Crystal & Space group & Case & Functional & Remark & Result \\
\hline
rhombohedral CNH$_{6}$F & R3m, no. 160 & biaxial ε$_{∥}$ = +1%, (0001) plane & HSE06+D3 & without LO-TO splitting & highest Γ-point phonon frequency 3158 cm⁻¹ \\
HfNbCGa & P63mc & - & MACE-MPA-0 (machine-learned potential) & - & ΔE$_{f}$ -0.66 eV/atom \\
orthorhombic TaTi$_{2}$Mo$_{9}$ & Immm, no. 71 & - & PET-OMat-S (machine-learned potential) & - & bulk modulus B 220 GPa \\
orthorhombic BaCaGa$_{4}$O$_{8}$ & Imm2, no. 44 & external pressure of 5 GPa & PBEsol & without LO-TO splitting & highest Γ-point phonon frequency 776 cm⁻¹ \\
rhombohedral Y$_{2}$Pt$_{3}$Zn & R$\bar{3}$m, no. 166 & - & AM05 & - & DOS within ~0.2 eV of E$_{F}$ 0.473 states/eV per atom \\
trigonal InGaSSe & P3m1, no. 156 & biaxial ε$_{∥}$ = -0.75%, (0001) plane & rev-vdW-DF2 & - & volume per atom 25.4 Å^3/atom \\
monoclinic AgHg$_{2}$GaSe$_{2}$S$_{2}$ & Cm, no. 8 & - & MS0 & - & volume per atom 25.5 Å^3/atom \\
tetragonal YScCu$_{2}$O$_{2}$Se$_{2}$ & P4mm, no. 99 & - & SevenNet-0+D3(BJ) (machine-learned potential) & - & Hill shear modulus 28.75 GPa; modulus of elasticity (Hill average) 79.06 GPa; elastic stiffness coefficient c$_{11}$ 178.5 GPa; elastic stiffness coefficient c$_{12}$ 82.10 GPa; elastic stiffness coefficient c$_{13}$ 77.59 GPa; elastic stiffness coefficient c$_{33}$ 131.1 GPa \\
orthorhombic CdHg$_{3}$STe$_{3}$ & Amm2, no. 38 & biaxial ε$_{∥}$ = -0.8%, (001) plane & Stillinger-Weber (force field) & without LO-TO splitting & highest Γ-point phonon frequency 336 cm⁻¹ \\
rhombohedral LaAuPd$_{2}$ & R3m, no. 160 & keeping the LaAuCu$_{2}$ lattice & HSE06 & without LO-TO splitting & highest Γ-point phonon frequency 222 cm⁻¹ \\
ZrTi5W2Zn4 & I4/mmm & - & PBEsol & - & elastic stiffness coefficient c$_{33}$ 165.6 GPa; elastic stiffness coefficient c$_{44}$ 70.30 GPa; Poisson's ratio (Hill) 0.320; longitudinal wave speed c$_{L}$ in a polycrystal 5.049 km s⁻¹; S-wave velocity of the polycrystalline material 2.599 km s⁻¹; Debye temperature from elastic constants 345.6 K \\
Cu3InGa2Te6 & Cm & - & r²SCAN & - & ΔE$_{f}$ -0.30 eV/atom \\
VSi2C3 & P3m1 & - & r²SCAN & - & volume per atom 10.8 Å^3/atom \\
tetragonal Sc$_{2}$HfAg & P4/mmm, no. 123 & - & r²SCAN & - & ΔE$_{f}$ -0.12 eV/atom \\
rhombohedral In$_{5}$P$_{4}$As & R3m, no. 160 & - & LDA & - & ΔE$_{f}$ -0.21 eV/atom \\
orthorhombic SrMg$_{2}$Au & Cmcm, no. 63 & - & MACE-MPA-0 (machine-learned potential) & - & volume per atom 26.7 Å^3/atom \\
Mg3ZnSTe3 & R3m & - & MACE-MPA-0 (machine-learned potential) & without LO-TO splitting & highest Γ-point phonon frequency 326 cm⁻¹ \\
hexagonal AuCuAl$_{2}$O$_{4}$ & P$\bar{6}$m2, no. 187 & - & LDA+U & - & CBM effective mass 0.65 m₀ \\
tetragonal HgSnAs$_{2}$ & I$\bar{4}$2d, no. 122 & - & LDA & - & ΔE$_{f}$ -0.01 eV/atom \\
monoclinic Mg$_{2}$Hf$_{2}$As$_{3}$P & Pm, no. 6 & - & PBEsol & - & DOS within ~0.4 eV of E$_{F}$ 0.203 states/eV per atom; Hill shear modulus 46.86 GPa; modulus of elasticity (Hill average) 119.3 GPa; highest Γ-point phonon frequency of the simulation cell 280.9 cm⁻¹; enthalpy of mixing ΔH$_{mix}$ from the R$\bar{3}$m end members MgHfAs$_{2}$ and MgHfP$_{2}$ 2.830 meV/atom; Poisson's ratio (Hill) 0.273 \\
tetragonal Sr$_{4}$GeSe$_{5}$ & I4, no. 79 & - & MS2 & doubtful: it includes the strain energy of another functional's geometry & ΔE$_{f}$ -1.76 eV/atom \\
rhombohedral NaScBi$_{2}$O$_{6}$ & R3, no. 146 & biaxial ε$_{∥}$ = -1.5%, (0001) plane & r2SCAN+D3(BJ) & - & softest optical mode frequency at q = 0 (negative if unstable) 113.7 cm⁻¹ \\
Ga2BAs2Sb & Imm2 & - & PBEsol & - & calculated smallest valence-to-conduction band gap at the same k-point 0.907 eV \\
YAlSi & P-6m2 & - & HSE06 & - & calculated bandgap 0.00 eV \\